First-principles data

Mo₂W (space group #63)
functional: r²SCAN
mean Bader basin volume (W): 16.8 Å³
mean Bader basin volume (Mo): 15.2 Å³

TiBe12 (space group I4/mmm)
functional: r²SCAN
mean Bader basin volume (Ti): 10.2 Å³
mean Bader basin volume (Be): 4.5 Å³

Li₄P₂O₇ (space group #15)
functional: r²SCAN
mean Bader basin volume (Li): 3.2 Å³
mean Bader basin volume (P): 2.8 Å³
mean Bader basin volume (O): 17.9 Å³

CsK2BSe3 (space group Pmmn)
functional: r²SCAN+rVV10
mean Bader basin volume (Cs): 45.6 Å³
mean Bader basin volume (K): 22.3 Å³
mean Bader basin volume (B): 9.0 Å³
mean Bader basin volume (Se): 46.1 Å³

Zr₃Rb₄Te₁₆ (space group #15)
functional: r²SCAN+rVV10
mean Bader basin volume (Rb): 30.0 Å³
mean Bader basin volume (Zr): 14.9 Å³
mean Bader basin volume (Te): 41.3 Å³

Mg₅CaP₄ (space group #164)
functional: r²SCAN
mean Bader basin volume (Ca): 13.9 Å³
mean Bader basin volume (Mg): 6.4 Å³
mean Bader basin volume (P): 39.8 Å³

anglesite (PbSO₄) (space group #62)
functional: r²SCAN
mean Bader basin volume (Pb): 20.4 Å³
mean Bader basin volume (S): 3.4 Å³
mean Bader basin volume (O): 14.0 Å³

RbK3Na2Cl6 (space group C2/m)
functional: r²SCAN+rVV10
mean Bader basin volume (Rb): 26.2 Å³
mean Bader basin volume (K): 21.1 Å³
mean Bader basin volume (Na): 10.1 Å³
mean Bader basin volume (Cl): 38.2 Å³

C₄H₉N₃O₂ (space group #14)
functional: r²SCAN+rVV10
mean Bader basin volume (C): 6.5 Å³
mean Bader basin volume (H): 4.5 Å³
mean Bader basin volume (O): 17.0 Å³
mean Bader basin volume (N): 15.4 Å³

SnTl₂F₄ (space group #11)
functional: r²SCAN
mean Bader basin volume (Tl): 29.1 Å³
mean Bader basin volume (Sn): 24.1 Å³
mean Bader basin volume (F): 15.0 Å³

CsDyMo2O8 (space group P2/c)
functional: r²SCAN
mean Bader basin volume (Cs): 36.6 Å³
mean Bader basin volume (Dy): 12.9 Å³
mean Bader basin volume (Mo): 10.0 Å³
mean Bader basin volume (O): 15.5 Å³

PdRhBaSb₂ (space group #129)
functional: r²SCAN
mean Bader basin volume (Ba): 25.6 Å³
mean Bader basin volume (Rh): 21.8 Å³
mean Bader basin volume (Pd): 22.5 Å³
mean Bader basin volume (Sb): 25.2 Å³

PtRhRuNi (space group #119)
functional: r²SCAN
mean Bader basin volume (Ni): 10.1 Å³
mean Bader basin volume (Ru): 13.5 Å³
mean Bader basin volume (Rh): 13.7 Å³
mean Bader basin volume (Pt): 15.8 Å³

Mn7Co (space group Im-3m)
functional: r²SCAN
mean Bader basin volume (Mn): 13.8 Å³
mean Bader basin volume (Co): 14.8 Å³

C11H20N2O (space group P21)
functional: r²SCAN+rVV10
mean Bader basin volume (C): 7.6 Å³
mean Bader basin volume (H): 6.6 Å³
mean Bader basin volume (O): 16.6 Å³
mean Bader basin volume (N): 11.0 Å³

LaNiPdAl5 (space group Imm2)
functional: r²SCAN
mean Bader basin volume (La): 22.7 Å³
mean Bader basin volume (Ni): 28.4 Å³
mean Bader basin volume (Pd): 32.9 Å³
mean Bader basin volume (Al): 11.7 Å³

V₂TeSe₃ (space group #6)
functional: r²SCAN+rVV10
mean Bader basin volume (V): 10.1 Å³
mean Bader basin volume (Te): 31.3 Å³
mean Bader basin volume (Se): 26.5 Å³

Ti4PdBi (space group C2/m)
functional: r²SCAN
mean Bader basin volume (Ti): 14.1 Å³
mean Bader basin volume (Pd): 22.7 Å³
mean Bader basin volume (Bi): 27.4 Å³

AgB₂PO₆ (space group #15)
functional: r²SCAN+rVV10
mean Bader basin volume (Ag): 17.6 Å³
mean Bader basin volume (B): 1.4 Å³
mean Bader basin volume (P): 2.8 Å³
mean Bader basin volume (O): 14.7 Å³

θ-Ni2Si (space group P63/mmc)
functional: r²SCAN
mean Bader basin volume (Ni): 10.8 Å³
mean Bader basin volume (Si): 10.4 Å³

Pu₄NaBr₁₀ (space group #87)
functional: r²SCAN+U
mean Bader basin volume (Na): 10.6 Å³
mean Bader basin volume (Pu): 24.2 Å³
mean Bader basin volume (Br): 36.3 Å³

CaNiGa5 (space group P4/mmm)
functional: r²SCAN
mean Bader basin volume (Ca): 12.3 Å³
mean Bader basin volume (Ni): 14.5 Å³
mean Bader basin volume (Ga): 18.8 Å³

Al₉Pt₂Ba (space group #141)
functional: r²SCAN
mean Bader basin volume (Ba): 24.5 Å³
mean Bader basin volume (Pt): 34.8 Å³
mean Bader basin volume (Al): 13.2 Å³

GaRhYLa (space group #38)
functional: r²SCAN
mean Bader basin volume (La): 24.3 Å³
mean Bader basin volume (Y): 17.7 Å³
mean Bader basin volume (Rh): 28.6 Å³
mean Bader basin volume (Ga): 26.4 Å³